Computed values

formula & system & method & remark & result \\
\hline
α-cristobalite SiO2(101) with 4.9 single silanols per nm² & reaction O-Si(NCO)3* + NH3 → O-Si(NCO)2(NH2)* + HNCO (co-reactant's ligand exchange; following O-H* + Si(NCO)4 → O-Si(NCO)3* + HNCO; the grafted Si is bonded to one O of the surface), 1.63 nm² cell & RPBE//r²SCAN+rVV10 & not checked against measurements; the reference surface relaxed to a lower form & adsorption energy E_ads of the reactant (negative = exothermic) -0.08 eV; ΔE from infinitely separated reactants to infinitely separated products for the best of the sites tested 0.03 eV \\
H-covered Ge(001)-2×1 & reaction GeH3SiH3(g) + H* → GeH3* + SiH4(g) (exchange with a surface group; the molecule's Ge atom gives one of its own H atoms to the leaving group, and takes the surface's) at a surface Ge atom, 2.56 nm² cell & rev-vdW-DF2//r²SCAN+rVV10 & not checked against measurements & E_ads before reaction (negative = bound) -0.33 eV; reaction energy ΔE, separated reactants → separated products -0.43 eV; product-complex energy relative to the separated reactants (products adsorbed, not yet desorbed) -0.63 eV; ΔE_des of the gaseous product 0.21 eV \\